Computed values

[DFT-r2SCAN] TmRhGe (Pnma): theoretical density = 10.58 g/cc, energy relative to competing phases = -33 meV/atom, DOS at the Fermi level = 0.36 per eV per atom
[DFT-r2SCAN] Zr3NiC (Cmcm): theoretical density = 6.83 g/cc, energy relative to competing phases = 24 meV/atom, cohesive energy Ec = 6.47 eV atom⁻¹, DOS at the Fermi level = 0.61 per eV per atom
[optB88-vdW] cubic dititanium carbide: theoretical density = 4.48 g/cc, energy relative to competing phases = 12 meV/atom, DOS at the Fermi level = 0.38 per eV per atom
[evGW0 from r2SCAN] β-gallium(III) selenide: lowest direct quasiparticle bandgap at the evGW₀ level = 2.63 eV [lab value: band gap 1.98 eV (β, 300 K, electrical)]